According to PBEsol + non-self-consistent spin-orbit coupling on rescaled r2SCAN geometries, a substrate-free layer, 0.84 nm thick, parallel to the (111) plane of cubic PtAl (space group P2_13) (12 atomic layers thick, inequivalent surfaces, Pt termination on top, cleaved 0.87 Å above the next Al plane, current in the [10-1] direction at 300 K) (remark: not checked against measurements) has a width-normalised ballistic conductance for a chemical potential shift of -0.2 eV of 3.54 G₀/nm, a width-normalised ballistic conductance for a chemical potential shift of -0.1 eV of 3.11 G₀/nm, a width-normalised ballistic conductance for a chemical potential shift of +0.1 eV of 2.21 G₀/nm and a width-normalised ballistic conductance for a chemical potential shift of +0.2 eV of 2.24 G₀/nm. At the r2SCAN+rVV10 level, the reaction OH* + aniline → NHPh* + H2O on amorphous MoO3 with 4.1 OH per nm² (a model of molybdenum's native oxide) (1.46 nm² cell) (remark: this method missed its lab check on barriers; an electron probably moves on adsorption; one patch of a glass that a learned potential made; the adsorbed molecule is an ion) shows a ΔE‡ (from the adsorbed state) of 1.50 eV. According to rev-vdW-DF2, a layer of atomic F on the Ru(0001) surface (10.5 at./nm² of F) (remark: this method missed its lab check on pure metals) has a mean adsorption energy per F atom (F taken from gaseous HF minus ½ H2, negative if exothermic) of -0.29 eV. According to RPBE//rev-vdW-DF2, HI* + Cl* → HCl* + I* on Co(0001) (remark: not checked against measurements) has a Δ_rE for separately adsorbed species of -0.42 eV. According to PBEsol on HSE06 geometries, the yttrium interstitial in diamond cubic Si (charge 0, spin 3/2, about Td symmetry, nucleus: Si with 4 Si at 2.30 to 2.50 Å and 1 Y at 2.57 Å, 2.57 Å from the atom with the most spin, mean of 4 alike) (remark: the ground state is unsure; probably depends on the cell's size; the isotropic part lacks core polarization) has a ²⁹Si Fermi contact term of -24.0 MHz and a ²⁹Si anisotropic hyperfine parameter b (with A∥ = a + 2b) of -0.44 MHz. According to GGA-PBEsol, tetragonal BaAu2Sn2 (space group P4/nmm) (r2SCAN lattice parameters and atomic positions) has a (ρ₀λ)_a, constant mean free path of 12.8 ×10⁻¹⁶ Ω m², a ρ₀λ product along c (constant mean free path approximation) of 31.5 ×10⁻¹⁶ Ω m² and a resistivity scaling figure of merit ρλ (constant-λ approximation, from orientation-averaged σ) of 15.9 ×10⁻¹⁶ Ω m². According to r2SCAN meta-GGA, an O atom (of a hydroxyl; neighbours Zn at 1.94 Å (which has 4 O), Ga at 1.94 Å (5 O); H at 0.994 Å; 0.99 Å from the defect) at interstitial H (charge -1; as a hydroxyl; nearest metals Zn at 2.4 Å, Ga at 2.5 Å, Ga at 2.7 Å, Zn at 2.9 Å and Zn at 2.9 Å) in InGaZnO4 (amorphous) (remark: such values missed their lab check; a learned potential made the glass; it may ionize in a larger cell; metals trap two of the electrons, and in HSE06 such forms are almost never as stable as charge +1) has a ¹⁷O NMR quadrupolar coupling parameter C_Q of 5.61 MHz and a η (EFG) of 0.72. At the harmonic transition-state theory on optB88-vdW//rev-vdW-DF2 level, the elementary step CH3CH2CH2CH2* + * → CH3CH2CH2CH* + H* on NbSi2(10-12) with Si termination (remark: the same calculation in rev-vdW-DF2 missed its lab check on barriers; the barrier may be too low, as DFT didn't follow the whole path) shows a log10(k_f/s⁻¹) at 200 °C of 4.5, a log10(k_f/s⁻¹) at 300 °C of 6.0, a log10(k_f/s⁻¹) at 400 °C of 7.1 and a log10 of the reverse reaction rate per site in s⁻¹ at unit coverages and 300 °C of 6.1. At the LC-ωPBE-D3(BJ)/SMD//B3LYP-D4 level, the aqueous-phase reaction of the OH⁻ anion with the cyclic silicon nitride cluster Si(OH)2NH(SiH2NH)3 that breaks the Si–N bond of Si(OH)2-NH (explicit solvation by 3 further H2O, 1 mol dm⁻³ etchant, by an associative mechanism) (remark: this method missed its lab check; in ωB97M-V/SMD it lies below a neighboring minimum, so is no barrier from that side) shows a free energy of the hydrogen-transfer transition state TS2 with respect to the isolated reactants at 25 °C of 55.5 kJ/mol and a free-energy change from the separated reactants to the third transition state at 25 °C (breaking of the Si-N bond and transfer of 2 H) of 59.4 kJ/mol. At the ωB97M-V/C-PCM//B3LYP-D4 level, the aqueous cleavage of the Si-O bond of Si(OH)2F-OSi(OH)3 (a cluster model of SiO2) by HF (3 further explicit waters, etchant at 1 mol/L, associative path) (remark: this method missed its lab check) shows a G_rel of the product complex (25 °C, reference: infinitely separated reactants) of 16.8 kJ/mol. At the binary-encounter-Bethe (BEB) theory on Hartree-Fock orbitals with an ωB97M-V threshold level, gaseous La(tBu)Cl2 (name: (tert-butyl)dichlorolanthanum) (remark: not checked against measurements; Hartree-Fock's electronic state may differ from DFT's) shows a total electron impact ionisation cross-section at 50 eV of 21.2 Å², a total electron impact ionisation cross-section at 70 eV of 22.2 Å², a total electron impact ionisation cross-section at 100 eV of 21.4 Å², a total electron impact ionisation cross-section at 200 eV of 16.6 Å², a total electron impact ionisation cross-section at 500 eV of 9.59 Å² and a total electron impact ionisation cross-section at 1000 eV of 5.77 Å². According to HSE06 hybrid DFT, the copper interstitial in zinc-blende ZnS (in the most stable geometry along its diffusion pathway) (remark: not checked against measurements) has a triply degenerate eigenvalue of the elastic dipole tensor (q = +1, E_F = E_v, > 0 for dilatation of the crystal) of 5.7 eV. According to r2SCAN+rVV10//rev-vdW-DF2, the reaction Rh(CH2CHCH2)(CH2CHCH)* → Rh(CH2CHCH2)* + CH2CHCH* on Si-terminated MnP-type RhSi(011) (axes b < a < c) (remark: the same calculation in rev-vdW-DF2 missed its lab check; the saddle has no imaginary mode on a rigid slab; the barrier may be too low, as DFT didn't follow the whole path) has a barrier height from the adsorbed reactant to the transition state of 0.56 eV. According to r2SCAN meta-GGA, a Ga atom (with a share of the trapped electrons; neighbours O at 1.84, 1.90 and 1.96 Å; nearest metal Ga at 2.46 Å; 4.71 Å from the defect) at an O vacancy holding one H (charge -1; as H on metal; the missing O was bonded to 3 Ga; nearest metals Ga at 1.7 Å, Ga at 1.8 Å, Ga at 2.5 Å, Ga at 3.0 Å and Ga at 3.7 Å) in Ga2O3 (amorphous) (remark: not checked against measurements; a learned potential made the glass; metals trap two of the electrons, and in HSE06 such forms are almost never as stable as charge +1; without the cell's charged background, about 0.2 eV higher per unit of positive charge; with the core hole its sign may differ) has an initial-state Ga 1s core-level binding energy shift relative to the Ga average in the defect-free film of -0.09 eV and an initial-state gallium 1s core-electron binding energy minus that of the same atom without the defect of -0.35 eV. At the HSE06 hybrid DFT level, erbium at a substitutional site in diamond-cubic Ge (space group Fd-3m) (remark: this method missed its lab check) shows a q_min (lowest stable charge state) of -1 e. At the one-shot HSE06 on r2SCAN+rVV10 orbitals and geometries level, a free-standing (110) slab of tetragonal (P42/nmc) HfO2 with 6 cation layers (clean surfaces, relaxed under symmetry constraints at biaxial strain ε = +1.5%, indices of the 3.6 × 3.6 × 5.2 Å bulk cell) (remark: not checked against measurements; keeps its phase only while its symmetry is held) shows a γ_surf (mean of both faces, relative to the equally strained crystal) of 2.0 J m-2 and a relative energy (unstrained monoclinic P21/c bulk taken as zero) of 722.2 meV per cation. According to rev-vdW-DF2//r2SCAN+rVV10, the removal of one surface atom as IrH(g) on initially bare Ir(111), after adsorbing 3.9 H per nm² (0.76 nm² cell) (remark: not checked against measurements; an upper bound) has a ΔE_rem (minimum over sites found, any ligands supplied by the surface) of 8.69 eV. At the r2SCAN+rVV10 level, antipolar orthorhombic (Pbca) ZrO2 with Lu on 6.25% of the cation sites and Ta on 6.25% of the cation sites (stress-free, one quasi-random Zr28Lu2Ta2O64 cell) shows an effective CN of O of 3.4 and an average first-shell bond length of O of 2.142 Å. According to HSE06-D3(BJ) on r2SCAN+rVV10 geometries, a bilayer of H-MoSTe (S-Mo-Te from the bottom) on WSe2 in AbA BcB stacking (sites lettered from the bottom, anions in capitals, strained to a common lattice) (remark: not checked against measurements) has a potential step (top vacuum minus bottom vacuum) of 1443.7 mV. At the r2SCAN meta-GGA level, a nitrogen-for-oxygen substitution in α-Al2O3 (space group R-3c) (charge -1, atom: Al with 1 N at 1.82 Å and 5 O at 1.88 to 2.03 Å, 1.8 Å from the defect) shows an Al Bader charge q (ground state) of 2.49 e and a Bader charge difference Δq of Al (defective minus pristine crystal) of -0.02 e. According to binary-encounter-Bethe (BEB) theory on Hartree-Fock orbitals with an ωB97M-V threshold, gaseous VF (name: vanadium monofluoride) (remark: not checked against measurements; Hartree-Fock's electronic state may differ from DFT's) has a total electron impact ionisation cross-section at 8 eV of 0.148 Å², a total electron impact ionisation cross-section at 10 eV of 0.615 Å², a total electron impact ionisation cross-section at 12 eV of 0.997 Å², a total electron impact ionisation cross-section at 15 eV of 1.53 Å², a total electron impact ionisation cross-section at 20 eV of 2.49 Å² and a total electron impact ionisation cross-section at 30 eV of 3.68 Å². According to HSE06 hybrid DFT, O_i in a-In-Ga-Zn-O (In:Ga:Zn = 1:4:1) (at a site where it rests at charge 0 as a peroxide ion, with O bonded to In at 2.17 Å, In at 2.23 Å, and O bonded to Ga at 1.93 Å, Ga at 2.02 Å) (remark: a learned potential made the glass; not checked against measurements, and a related check on crystals missed; a single hole may be bound too weakly; one site in one model) has an effective U of the defect of -0.65 eV. At the r2SCAN+rVV10 level, single Au atom on suspended single-layer 1T-TiS2 with one V_S in the top face (relaxed adsorption configuration, approached from below) shows a Bader charge on the Au atom of 0.27 e, a Hirshfeld magnetic moment of Au of 0.01 Bohr magnetons, a total spin magnetic moment of 3 Bohr magnetons, a closest Au–S distance of 2.35 Å and a closest Au–Ti distance of 2.79 Å. At the GGA-PBEsol level, Sr2TiO4 (Ruddlesden-Popper) ((001) film at -3% biaxial strain, space group Cmce) (remark: not checked against measurements) shows a minimum Γ-point optical phonon wavenumber (28-atom cell, without LO/TO splitting) of 74 1/cm and a frequency of the hardest optical Γ mode in the 28-atom cell with no LO-TO correction of 886 1/cm.